| crystal | symmetry | theory | nearest-neighbour Mn–O distance [Å] | nearest-neighbour Mo–O distance [Å] | nearest-neighbour Ca–O distance [Å] | nearest-neighbour Ba–O distance [Å] |
|---|---|---|---|---|---|---|
| MoMn2CaBa4O12 | R3m | r2SCAN+U | 1.82 | 1.82 | 2.18 | 2.73 |